According to DD-r2SCANH, RbNaCdSnCl6 (No. 146) has a calculated direct gap Eg,dir of 5.008 eV.

At the HISS+SOC level, AgCuSc2Se4 (No. 121) (+0.75% [001] uniaxial strain) shows a calculated direct gap Eg,dir of 2.655 eV.

According to LDA, ordered Y2Se1.5S0.5Te (No. 5) has a calculated direct gap Eg,dir of 1.464 eV.

At the HSE06 level, CsBe4P3 (P4/mmm) (+1% uniaxial strain along [100]) shows a calculated direct gap Eg,dir of 1.524 eV.